Simulation summary

[B3LYP-D4/C-PCM] aqueous Si(OH)3-OGe(OH)3, before any attack on the bond shown by the dash: d(Si–O) for the bond to the leaving group = 1.628 Å
[r2SCAN on r2SCAN+rVV10 geometries] α-cristobalite SiO2(101) slab with single (Q3) silanols at a coverage of 4.9 nm⁻², C atom (in C12H33N4Ti; bonded to 3 H and C; one of 4 alike) of reacted Ti(NEtMe)4 (turned into C12H33N4Ti (with H from the slab, on O)), coverage 0.61 per nm² (remark: other products may be lower): Bader atomic charge q(C) in the electronic ground state = 0.00 e, net Bader charge of the core-ionized carbon atom, core-hole charge included = -1.08 e, Bader electrons gained by the adsorbate upon core-hole creation (overestimates the charge transfer) = 0.07, spread of the C 1s initial-state shifts across like atoms (highest minus lowest) = 0.24 eV
[r2SCAN+rVV10] t-phase Hf0.5Zr0.5O2 (P42/nmc) with 6.25% Al (cation-site basis) and 1.56% compensating O vacancies (O-site basis), clamped to the polar phase's (111) plane at -1% biaxial strain, in its own lowest orientation, one quasi-random Hf15Zr15Al2O63 cell (remark: the tetragonal cell is distorted, and is tetragonal only on average): effective coordination of Al atoms = 4.2, average length of bonds to Al = 1.833 Å, effective coordination of Hf atoms = 6.3, average length of bonds to Hf = 2.120 Å, effective coordination of Zr atoms = 6.6, average length of bonds to Zr = 2.147 Å
[rev-vdW-DF2] adsorbate-free α-Al2O3(0001), ordered monolayer of the phosphonic acid C4H11O3P (R-PO(OH)2 → RPO3H* + H*, R = butyl, H* on a surface anion), 5.11 molecules per nm², 1 per cell (remark: not checked against measurements; protons moved, so the layer isn't quite the equation's product; includes a rearrangement of the surface): SAM formation energy per molecule vs the unfunctionalized surface and gas-phase precursor (negative if exothermic) = -3.65 eV, ΔE_rxn per unit area (vs uncoated surface + gas, negative if exothermic) = -18.6 eV/nm²
[r2SCAN with spin–orbit coupling] Mg2Ni3Si (space group No. 166) (remark: not checked against measurements): Sharvin conductance per unit area through the (0001) plane = 0.664 ×10¹⁵ S/m², Sharvin conductance per unit area through the (10-10) plane = 0.338 ×10¹⁵ S/m², Sharvin conductance per unit area through the (11-20) plane = 0.331 ×10¹⁵ S/m², Sharvin conductance per unit area through the (10-11) plane = 0.355 ×10¹⁵ S/m², orientation-averaged ballistic conductance per unit area = 0.453 ×10¹⁵ S/m²
[r2SCAN+rVV10//rev-vdW-DF2] splitting of Ta(N(CH3)2)(NH3) into Ta(NH3) and N(CH3)2 (all species adsorbed) on nitrogen-terminated epsilon-TaN(10-11) (remark: the same calculation in rev-vdW-DF2 missed its lab check): activation energy (Ea) relative to the adsorbed reactant state = 0.94 eV
[ωB97M-V//ωB97X-D3(BJ)] gas-phase dissociation Zn(OEt)2 → Zn(OEt) + OEt (remark: not checked against measurements; a structure keeps a stray imaginary mode): bond cleavage energy at 0 K = 3.51 eV
[r2SCAN-D4//ωB97X-D3(BJ)] gas-phase ion-pair formation e⁻ + InMe(NMe3) → InMe⁻ + NMe3⁺ + e⁻ (remark: not checked against measurements): thermochemical onset at 0 K = 7.67 eV
[RPBE//r2SCAN+rVV10] bare (10-10) surface of wurtzite ZnO, reaction Zn* + 2 HCOOH(g) → Zn vacancy holding 2 H + Zn(HCOO)2(g) at a top Zn atom (originally bonded to 3 O), 1.34 nm² cell (remark: r2SCAN+rVV10 missed its lab check on which materials etch): overall ΔE per removed atom = -0.56 eV
[r2SCAN] a-InZnO (In:Zn = 1:1), O atom (bonded to 2 In and 2 Zn; 2.84 Å from the defect) at interstitial H (charge -1; as H on metal; nearest metals Zn at 1.7 Å, In at 1.9 Å, Zn at 2.5 Å, Zn at 3.2 Å and In at 3.3 Å) (remark: not checked against measurements; a learned potential made the glass; usually not the lowest form at this charge; without the cell's charged background, about 0.2 eV higher per unit of positive charge; with the core hole its sign may differ): initial-state oxygen 1s core-electron binding energy minus its mean value in the film without defects = -0.23 eV, initial-state contribution to the O 1s binding energy shift, referenced to the same atom with no defect present = 0.06 eV
[HSE06 on r2SCAN geometries] InGaZnO4 (amorphous), O atom (bonded to 2 In, 1 Ga and 1 Zn; 2.60 Å from the defect) at an O vacancy holding two H (charge 0; as two H on metals; the missing O was bonded to 3 In and 1 Zn; nearest metals Zn at 1.9 Å, In at 2.2 Å, In at 2.2 Å, In at 2.3 Å and Zn at 3.0 Å) (remark: such values missed their lab check; a learned potential made the glass; the sign means little, as η is near 1): oxygen-17 quadrupolar coupling C_Q = -3.13 MHz
[HSE06+rVV10 on r2SCAN+rVV10 geometries] one Ti atom on suspended single-layer 1T-ZrS2 with a closest-spaced pair of V_S, one per face, where it lands, in a periodic sheet of 46 atoms: highest occupied eigenvalue aligned to the electrostatic vacuum potential on the atom's side = -4.87 eV, bottom empty electronic level, measured from the vacuum level on the side where the atom sits = -4.42 eV
[PBEsol at r2SCAN's lattice] monoclinic HfO2, C–N complex (CO–NO), charge +1, at a 3-fold site of O, C1 symmetry: carbon–nitrogen bond distance in the defect center = 1.293 Å
[r2SCAN ΔSCF] a-In–Ga–Zn–O with cation ratio In:Ga:Zn = 5:1:3, In atom (neighbours O at 2.05, 2.11, 2.13, 2.14 and 2.28 Å; nearest metal Zn at 3.13 Å), defect-free, quenched sample 3 (remark: not checked against measurements; a learned potential made the glass): ΔEB(In 3d) with respect to the pristine-film In average = -0.16 eV
[PBEsol] lone Ru adatom at a B step of Ru(0001) whose edge carries Ag in every third site, the step having a triangular microfacet (remark: the adatom is metastable, as it's lower once it enters or rearranges the surface; functionals disagree on its spin; the added element's arrangement is assumed): closest Ru contact distance at the base of the step = 2.47 Å, q_Bader at the step foot = -0.06 e, Hirshfeld spin moment, absolute value, at the step's foot = 0.00 Bohr magnetons
[transition-state theory on optB88-vdW//r2SCAN+rVV10 (no better than guessing on published processes)] bare Cu(111) vs. methylated a-SiO2 as a SiOCH model (2.8 nm⁻² Si-CH3, 1.4 nm⁻² OH), initial uptake of tricarbonyl(1,3-cyclohexadiene)ruthenium after the inhibitor bis(dimethylamino)dimethylsilane (100 Pa; a full layer wherever it stays), precursor at 10 Pa (remark: r2SCAN+rVV10 missed its lab check on sticking probabilities; first steps on ideal surfaces, not a film's selectivity; one patch of a glass that a learned potential made; the limits are for a further step that takes 1 s or no time; the slab may have a lower form; this approach missed its lab check on selectivity; uptake on SiOCH may be too high): log10 uptake-rate ratio, Cu(111) over SiOCH, at 150 °C (lower bound) = 16.6, log10 uptake-rate ratio, Cu(111) over SiOCH, at 250 °C (lower bound) = 11.3, log10 uptake-rate ratio, Cu(111) over SiOCH, at 350 °C (lower bound) = 7.6, upper estimate of log10 of the uptake rate on Cu(111) relative to SiOCH at 150 °C = 18.7, upper estimate of log10 of the uptake rate on Cu(111) relative to SiOCH at 250 °C = 16.2, upper estimate of log10 of the uptake rate on Cu(111) relative to SiOCH at 350 °C = 14.4
[r2SCAN] S substituting for Mo at the metastable form of the coincidence interface of tetragonal MoSi2(110) with O-terminated α-quartz SiO2(0001), one solute atom per 1.59 nm², matched at 9:7 surface cells, rotated by 19°, SiO2 strained by 4.4% and 4% (remark: not checked against measurements; an idealized interface, with no sites tried inside the SiO2; the partner has distorted; the clean interface may be only metastable; the host has moments that may be an artifact; the solute relaxes over 1 Å off that site): lowest segregation energy, referenced to a substitutional site in bulk MoSi2 (negative values favour segregation) = -6.80 eV
[PBE0-D3(BJ)//ωB97X-D3(BJ)] gas-phase dissociative electron attachment e⁻ + AlMe2(hfac) → AlMe(hfac) + CH3⁻, hfac: hexafluoroacetylacetonato (remark: not checked against measurements): thermochemical onset at 0 K = 2.58 eV
[ωB97M-V//ωB97X-D3(BJ)] reaction TiCl2(NH3)⁺(g) → TiCl(NH3)(g) + Cl⁺(g) (remark: not checked against measurements; a ground state's spin is unsure): ΔE of dissociation at 0 K = 11.36 eV
[ωB97M-V/SMD//B3LYP-D4] cleavage of the Si-N bond in Si(NH2)3-NHSiF3 (a Si3N4 model cluster) by aqueous F⁻, 3 further explicit waters, etchant at 1 mol/L, associative path (remark: this method missed its lab check): ΔGRC relative to isolated reactants (T = 25 °C) = 25.4 kJ/mol, Gibbs free energy change at 25 °C from the separated reactants to transition state 1 (Si-F bond-forming step) = 52.8 kJ/mol, Gibbs energy of the addition intermediate at 25 °C measured from the isolated reactants = 39.7 kJ/mol, Gibbs free energy of TS2 (Si–N bond cleavage) relative to the separated reactants at 25 °C = 79.1 kJ/mol, Gibbs energy ΔG of the post-reactive complex relative to the reactants at infinite separation (25 °C) = 20.4 kJ/mol
[PBE0-D3(BJ)//ωB97X-D3(BJ)] the gas-phase dissociative ionization e⁻ + GaFCl2 → GaCl2 + F⁺ + 2 e⁻ (remark: not checked against measurements): thermochemical onset at 0 K = 22.42 eV
[r2SCAN+rVV10 with PBEsol's Born charges and ε∞] perovskite BaTiO3, (001) film at -2% biaxial strain, space group P4mm, pseudocubic axes a ≤ b, single domain at 0 K and fixed strain (remark: this method missed its lab check; the cell is polar, so this may be a frozen ferroelectric's response): isotropic average of the static dielectric tensor = 214, static relative permittivity along the film normal = 21.2, static relative permittivity along the a axis = 310, total (electronic + ionic) dielectric constant along b = 310, total (ionic + electronic) dielectric constant in the c direction = 21.2
[r2SCAN-D4//ωB97X-D3(BJ)] appearance of Cl⁺ from gaseous AsCl2(NCO) under electron impact (co-products: AsCl(NCO) + 2 e⁻) (remark: not checked against measurements): thermochemical onset at 0 K = 16.21 eV
[HSE06] C (space group No. 227), O-vacancy complex (OC–VC), charge 0, spin 1, about C3v symmetry, nucleus: C with 3 C at 1.49 to 1.50 Å, with the most spin, mean of 3 alike: principal ¹³C hyperfine coupling constant of smallest magnitude = 107 MHz, intermediate-magnitude principal value of the ¹³C hyperfine tensor = 107 MHz, largest-magnitude principal value of the ¹³C hyperfine tensor = 190 MHz, part of the ¹³C hyperfine constant a_iso due to core-electron spin polarization = -30.8 MHz